DFT (r2SCAN) gives a Mn atom occupying a Si lattice site in 3C-SiC (charge +1, 2 unpaired electrons) a manganese–carbon distance for the 4 closest carbon neighbors of 1.91 Å and a radial force constant kr between Mn and each of its 4 nearest C neighbours of 10.1 eV/Å².